DFT results

hexagonal Sc6FeSb2 (P-62m) by r²SCAN, with a core hole => average Sc 2p3/2 core-electron binding energy (CEBE) in the core-hole approach 398.36 eV, ΔE_B of Sc 2p3/2 (max − min over sites) 0.39 eV